With r2SCAN, we obtain for Hf3ZrO8 [Cmmm] (at 15 GPa) a volume of 10.2 Å³/atom.
Calculations on rhombohedral YLuPCl [R3m, No. 160] with SevenNet-0 (machine-learned potential) yield a volume of 22.3 Å³/atom.